DFT-PBE gives trigonal Hg$_{4}$S$_{2}$SeTe in P3m1 (remark: doubtful) a stiffness matrix element C44 of 10.35 GPa, an isotropic Poisson ratio (VRH) of 0.378, a longitudinal wave speed c$_{L}$ in a polycrystal of 2.791 km s⁻¹, a polycrystalline shear wave velocity of 1.238 km s⁻¹ and a θ$_{D}$ from elastic constants of 133.0 K.

SevenNet-0 (machine-learned potential) gives CsKH6HfO6 in R3 a stiffness matrix element C44 of 14.54 GPa, an isotropic Poisson ratio (VRH) of 0.369, a longitudinal wave speed c$_{L}$ in a polycrystal of 3.139 km s⁻¹, a polycrystalline shear wave velocity of 1.430 km s⁻¹ and a θ$_{D}$ from elastic constants of 208.3 K.

SevenNet-l3i5+D3(BJ) (machine-learned potential) gives Sc5Al3N8 in R-3m a stiffness matrix element C44 of 117.5 GPa, an isotropic Poisson ratio (VRH) of 0.268, a longitudinal wave speed c$_{L}$ in a polycrystal of 9.318 km s⁻¹, a polycrystalline shear wave velocity of 5.244 km s⁻¹ and a θ$_{D}$ from elastic constants of 804.9 K.

SevenNet-0 (machine-learned potential) predicts that hexagonal NbTaC$_{2}$ in P$\bar{6}$ has a stiffness matrix element C44 of 95.25 GPa, an isotropic Poisson ratio (VRH) of 0.376, a longitudinal wave speed c$_{L}$ in a polycrystal of 6.326 km s⁻¹, a polycrystalline shear wave velocity of 2.824 km s⁻¹ and a θ$_{D}$ from elastic constants of 411.5 K.

PET-OMat-S (machine-learned potential) gives LiAg2PS4 in I-42m a stiffness matrix element C44 of 21.34 GPa, an isotropic Poisson ratio (VRH) of 0.350, a longitudinal wave speed c$_{L}$ in a polycrystal of 4.122 km s⁻¹, a polycrystalline shear wave velocity of 1.979 km s⁻¹ and a θ$_{D}$ from elastic constants of 237.8 K.

EAM (force field) predicts that tetragonal AgPt in P4/mmm has a stiffness matrix element C44 of 69.07 GPa.

MACE-MPA-0 (machine-learned potential) predicts that rhombohedral ZnMgSe$_{2}$ in R3m has a stiffness matrix element C44 of 17.65 GPa, an isotropic Poisson ratio (VRH) of 0.320, a longitudinal wave speed c$_{L}$ in a polycrystal of 4.413 km s⁻¹, a polycrystalline shear wave velocity of 2.269 km s⁻¹ and a θ$_{D}$ from elastic constants of 257.2 K.

PET-OMAD-S (machine-learned potential) predicts that Sn2CS in P63/mmc has a stiffness matrix element C44 of 48.41 GPa, an isotropic Poisson ratio (VRH) of 0.266, a longitudinal wave speed c$_{L}$ in a polycrystal of 4.904 km s⁻¹, a polycrystalline shear wave velocity of 2.768 km s⁻¹ and a θ$_{D}$ from elastic constants of 351.9 K.